Computed values

rev-vdW-DF2 predicts that one ruthenium atom incorporated on the silicon sublattice of NiSi at 3.3 Å below the Ni/Si-terminated (010) face (b < a < c setting) has a vertical offset of Ru above the highest atoms of the clean substrate of -2.93 Å, an off-site displacement of Ru of 0.72 Å, a Ru–Si NN distance of 2.38 Å, a Ru–Ni NN distance of 2.53 Å, a Bader charge on Ru of -0.45 e and a Δr_max (host atoms) of 1.00 Å.